Calculated properties

We ran ωB97M-V//ωB97X-D3(BJ) on gaseous TiF4(OH2) (name: aquatetrafluorotitanium) and found that its Ti 3d share of the extra electron's orbital in the fragmented anion is 73 %, its F 2p share of the extra electron's orbital in the fragmented anion is 14 %, its share of the extra electron's orbital in the fragmented anion that lies outside the free atoms' occupied shells is 10 % and its root-mean-square radius of the extra electron's orbital in the fragmented anion is 1.1 Å.